Ba2MnSeO6 (P4/mmm), on the lattice of Ba2MnTeO6
functional: hybrid DFT (HSE06)
density of states within about 0.2 eV of the Fermi energy: 0.093 states/eV per atom
spin polarization ratio near the Fermi energy: 30.61 %
maximum spin magnetic moment on a single atom: 3.700 μB

Ba2Ag4Sn3Bi (P-4m2)
functional: GAM
density of states within about 0.2 eV of the Fermi energy: 0.509 states/eV per atom